r²SCAN predicts that the (110) Na<sub>4</sub>CdOF<sub>4</sub> surface [P4/mmm, No. 123] has a surface energy of 0.49 J m⁻².